Computed values

formula, case, theory, largest Cl-Nb-N angle [degrees]
gaseous NbCl5(NH3)⁻, "doublet, anion of: amminepentachloroniobium", ωB97X-D3(BJ), 174